DFT results

aqueous cleavage of the Si-C bond of Si(OH)2-CH2 in the ring Si(OH)2CH2(SiH2CH2) (a cluster model of SiC or SiCO) by water, microsolvated by 3 additional waters, in pure water, direct adduct-free channel; ωB97M-V/SMD//B3LYP-D4 (remark: this method missed its lab check); ΔG of the reactant complex vs. separated reactants (25 °C): 14.6 kJ mol⁻¹; Gibbs free energy of activation from the separated reactants, Si–O forming, Si–C breaking, 4 H transferred, T = 25 °C: 123.2 kJ mol⁻¹; Gibbs free energy of the product complex relative to the separated reactants at 25 °C: -147.1 kJ mol⁻¹